First-principles data

stack of α-In2Se3 (fourfold side up), α-In2Se3 (fourfold side down) and α-In2Se3 (fourfold side down) (bottom to top) in AcBbA BcCaB CaAbC stacking, bottom-up stacking notation, uppercase anions
functional: r2SCAN+rVV10
remark: not checked against measurements
in-plane lattice parameter a constrained to the monolayer value: 4.028 Å
magnitude of the electrostatic potential step across a lone α-In2Se3 layer on this lattice: 1.364 V

an antiparallel bilayer of SnS2 sliding from AbC AcB to AbC BaC stacking, sites lettered from the bottom, anions in capitals
functional: r2SCAN+rVV10
in-plane lattice parameter a constrained to the monolayer value: 3.655 Å

4-layer stack of GaS in AbbA BccB AbbA BccB stacking, bottom-up stacking notation, uppercase anions
functional: LDA
remark: not checked against measurements
in-plane lattice parameter a constrained to the monolayer value: 3.532 Å
electrostatic potential difference (vacuum above minus vacuum below): -22.8 mV
perpendicular 2D polarization P⊥ (positive from bottom to top): -0.202 pC/m

3-layer stack of H-MoTe2 in AbA CaC AcA stacking, bottom-up stacking notation, uppercase anions
functional: rev-vdW-DF2
remark: not checked against measurements
in-plane lattice parameter a constrained to the monolayer value: 3.523 Å
per-interface interlayer cohesive energy: 23.36 meV Å⁻²
electrostatic potential difference (vacuum above minus vacuum below): 57.8 mV
perpendicular 2D polarization P⊥ (positive from bottom to top): 0.512 pC/m